Simulation summary

Q: What does r2SCAN give for Al substituting for Sn (site 1 of 2) in Sn2Si5CGe6 (P1) (1 in 6)?
A: The a is 5.536 angstrom, the cell length b is 6.704 angstrom, the c lattice constant is 8.738 angstrom, the mean shortest interatomic distance from the doping site is 2.057 angstrom and the per-atom volume change ΔV/V<sub>0</sub> is -0.965 %.

Q: What does r2SCAN give for a substitutional Cu impurity at the Cd site in Cd1 Te3 Zn2 (Cc) (1 in every 6 substituted)?
A: The a is 7.629 angstrom, the cell length b is 13.19 angstrom, the c lattice constant is 7.607 angstrom, the mean distance between the dopant and its 4 nearest neighbours is 2.598 angstrom and the per-atom volume change ΔV/V<sub>0</sub> is -1.927 %.

Task: estimate the r2SCAN+D3(BJ) result for Y substituting for Bi (site 2 of 2) in SrBi2O4 (C2/m) (1 in 8).
Answer: a 18.96 angstrom, cell length b 4.320 angstrom, c lattice constant 5.995 angstrom, mean distance between the dopant and its 4 nearest neighbours 2.173 angstrom and per-atom volume change ΔV/V<sub>0</sub> -2.708 %

Task: estimate the r2SCAN result for Al2 As2 Ga1 Sb1 (Imm2).
Answer: a 4.125 angstrom, cell length b 12.38 angstrom and c lattice constant 5.830 angstrom

Q: What does PBEsol give for a substitutional Al impurity at the Ni site (site 2 of 2) in Co1 Ni3 Sc4 (P4/mmm) (1 in every 12 substituted)?
A: The a is 3.117 angstrom, the c lattice constant is 12.59 angstrom, the mean distance between the dopant and its 8 nearest neighbours is 2.788 angstrom and the per-atom volume change ΔV/V<sub>0</sub> is 1.538 %.

Q: What does PBEsol give for Ni5 Pd4 (I4/mmm)?
A: The a is 7.754 angstrom and the c lattice constant is 3.704 angstrom.

Q: What does r2SCAN give for a substitutional Si impurity at the C site in C1 Ga1 Ti2 (R3m) (1 in every 7 substituted)?
A: The a is 3.123 angstrom, the c lattice constant is 20.12 angstrom, the mean distance between the dopant and its 6 nearest neighbours is 2.356 angstrom and the per-atom volume change ΔV/V<sub>0</sub> is 3.824 %.

Q: What does r2SCAN give for a substitutional Te impurity at the Ca site in CaGeO<sub>3</sub> perovskite (Pnma) (1 in every 8 substituted)?
A: The a is 5.323 angstrom, the cell length b is 7.483 angstrom, the c lattice constant is 5.305 angstrom, the mean distance between the dopant and its 8 nearest neighbours is 2.618 angstrom and the per-atom volume change ΔV/V<sub>0</sub> is 2.000 %.

Q: What does r2SCAN give for Hf substituting for Nb in TaNb2Mo5 (I4/mmm) (1 in 8)?
A: The a is 4.534 angstrom, the c lattice constant is 12.83 angstrom, the mean distance between the dopant and its 8 nearest neighbours is 2.814 angstrom and the per-atom volume change ΔV/V<sub>0</sub> is 0.450 %.

Q: What does r2SCAN give for La3 Pd4 Zn4 (C2/m)?
A: The a is 8.540 angstrom, the cell length b is 14.43 angstrom and the c lattice constant is 4.197 angstrom.

Task: estimate the r2SCAN result for a substitutional Pb impurity at the W site (4-fold site) in La2 O12 W3 (C2/c) (1 in every 6 substituted).
Answer: a 8.015 angstrom, cell length b 11.85 angstrom, c lattice constant 11.63 angstrom, mean distance between the dopant and its 4 nearest neighbours 2.086 angstrom and per-atom volume change ΔV/V<sub>0</sub> 1.557 %

Task: estimate the HSE06 result for a substitutional Nb impurity at the Ti site in Ba1 S4 Ti1 (C2/c) (1 in every 8 substituted).
Answer: a 7.024 angstrom, cell length b 16.91 angstrom, c lattice constant 5.682 angstrom, mean distance between the dopant and its 6 nearest neighbours 2.487 angstrom and per-atom volume change ΔV/V<sub>0</sub> 0.434 %

Q: What does r2SCAN give for NbWCo4 (P-3m1)?
A: The a is 4.670 angstrom and the c lattice constant is 7.659 angstrom.

Task: estimate the r2SCAN result for a nanosheet of In1 S1 Sb1 Se2.
Answer: a 3.968 angstrom and thickness t measured between outermost atomic centres 6.374 angstrom

Q: What does r2SCAN give for a substitutional Ni impurity at the Rh site in Ir1 Mg4 Rh1 Sn2 (P-6m2) (1 in every 4 substituted)?
A: The a is 4.524 angstrom, the c lattice constant is 8.603 angstrom, the mean distance between the dopant and its 11 nearest neighbours is 2.862 angstrom and the per-atom volume change ΔV/V<sub>0</sub> is -0.565 %.

Task: estimate the r2SCAN result for a substitutional Te impurity at the Cd site in rock-salt CdO (25% Te substitution).
Answer: a 4.881 angstrom, mean distance between the dopant and its 6 nearest neighbours 2.441 angstrom and per-atom volume change ΔV/V<sub>0</sub> 10.29 %

Task: estimate the r2SCAN result for a substitutional Si impurity at the Al site (6-fold site) in Al7 Ba3 Mg2 (R-3m) (1 in every 28 substituted).
Answer: a 5.974 angstrom, c lattice constant 28.68 angstrom, mean distance between the dopant and its 6 nearest neighbours 2.999 angstrom and per-atom volume change ΔV/V<sub>0</sub> -0.676 %

Task: estimate the PBEsol result for a (10-10) slab of Au2 Ca1 Mg1 (around 9 Å in thickness, indices relative to the ordered structure's axes).
Answer: a 4.657 angstrom, cell length b 13.56 angstrom, average distance from each atom to its closest neighbor 2.773 angstrom and thickness t measured between outermost atomic centres 7.910 angstrom

Q: What does r2SCAN give for Hf1 Si2 Ta2 (P4/mbm)?
A: The a is 6.823 angstrom and the c lattice constant is 3.483 angstrom.

Q: What does r2SCAN+D3(BJ) give for a substitutional Al impurity at the W site in 2H-WS<sub>2</sub> (25% Al substitution)?
A: The a is 3.191 angstrom, the c lattice constant is 12.25 angstrom, the mean distance between the dopant and its 6 nearest neighbours is 2.359 angstrom and the per-atom volume change ΔV/V<sub>0</sub> is 0.220 %.

Q: What does PBEsol give for Ir4 Ni1 (C2/m)?
A: The a is 4.655 angstrom, the cell length b is 2.688 angstrom, the c lattice constant is 10.85 angstrom, the density ρ is 20.47 g/cm^3, the average distance from each atom to its closest neighbor is 2.614 angstrom and the mean interatomic distance between iridium and its 12 nearest neighbouring atoms is 2.679 angstrom.

Task: estimate the r2SCAN result for Sn substituting for Mn in MnGaGe (P4/nmm) (1 in 8).
Answer: a 4.111 angstrom, c lattice constant 5.938 angstrom, mean distance between the dopant and its 12 nearest neighbours 2.866 angstrom and per-atom volume change ΔV/V<sub>0</sub> 4.958 %

Task: estimate the PBEsol result for In substituting for Zn in Ir2CoZn (Cm) (1 in 9).
Answer: a 4.679 angstrom, cell length b 2.703 angstrom, c lattice constant 8.535 angstrom, mean distance between the dopant and its 12 nearest neighbours 2.737 angstrom and per-atom volume change ΔV/V<sub>0</sub> 1.232 %

Task: estimate the r2SCAN result for Zn substituting for Al (8-fold site) in NbRh2Al3 (P4/mmm) (1 in 12).
Answer: a 2.955 angstrom, c lattice constant 9.859 angstrom, mean distance between the dopant and its 8 nearest neighbours 2.592 angstrom and per-atom volume change ΔV/V<sub>0</sub> -0.027 %